First-principles data

TiIr2Ga (P4/mmm), V substituting for Ti, 1 in 8 / PBEsol / density of states within about 0.4 eV of the Fermi level 0.593 states/eV per atom / spin polarisation near the Fermi level 16.85 % / net spin moment of the cell 1.429 μB / largest spin moment on one atom 1.164 μB
V6Mo (C2/m) / LDA / calculated band gap 0.0 eV
(110) FrCdI3 surface (C2/m), t_film = 17.4 Å / HSE06 / ionization energy 6.7 eV
ilmenite-type ZnGeO3 (R-3) / RS-DDH / calculated widest gap near the Fermi level 5.138 eV / calculated gap between filled and empty levels 5.138 eV
ZrCo2P2, (100) film, about 7 Å thick (on the ordered crystal's own axes) / r²SCAN / magnetic moment 0.4 μB per atom
(010) LuBiO4 surface (C2/c), t_film = 16.4 Å / r²SCAN+D4 / ionization energy 7.4 eV
(010) Mg4La2PtCu surface (Amm2), t_film = 6.5 Å / HSE06 (remark: doubtful: it includes the strain energy of another functional's geometry) / surface energy 1.0 J/m²
KGeTaS5 (P-1), molybdenum on the tantalum site (Mo_Ta), site fraction 1/6 / r²SCAN / calculated widest gap near the Fermi level 0.423 eV / calculated gap between filled and empty levels 0.399 eV